Calculated properties

We ran PBEsol on InBi3Sb4O12 (P1, triclinic) and found that its Debye temperature (elastic) is 226.9 K.
We ran PBEsol on TaMoPd10 (C2/m, monoclinic) and found that its Debye temperature (elastic) is 364.6 K.
We ran PBEsol on Mg2TaN3 (C2/m, monoclinic) and found that its Debye temperature (elastic) is 668.9 K.
We ran r2SCAN on BaAlGaO4 (P1, triclinic) and found that its Debye temperature (elastic) is 387.9 K.
We ran PBEsol on GaAl6Sb3As4 (C2/m, monoclinic) and found that its Debye temperature (elastic) is 283.4 K.
We ran PBEsol on Ba3O2Se (P-3m1, trigonal) and found that its Debye temperature (elastic) is 250.0 K.
We ran optPBE-vdW on Rb2MgGeO4 (I-4) and found that its Debye temperature (elastic) is 321.3 K.
We ran r2SCAN on SrCaLi2Sn2 (P-3m1, trigonal) and found that its Debye temperature (elastic) is 271.9 K.
We ran PBEsol on CaAlAsO (P6_3mc, hexagonal) and found that its Debye temperature (elastic) is 433.9 K.
We ran HSE12 on Ti6N (Cmmm, orthorhombic) and found that its Debye temperature (elastic) is 634.0 K.
When CuAu-ordered CuInS2 (P-4m2) is calculated with PET-OMAD-S (machine-learned potential), the Debye temperature (elastic) is 268.2 K. Experiment gives CuInS2 (I-42d) a Debye temperature of 273 K (T -> 0 K).
When TiRh2Ga (P4/mmm, tetragonal) is calculated with PBEsol, the Debye temperature (elastic) is 389.4 K.